DFT results

Calculations on SnIn2CdSb4 (space group No. 8) with DFT-PBEsol (remark: doubtful) yield a density of states within about 0.2 eV of the Fermi level of 0.050 states/eV per atom.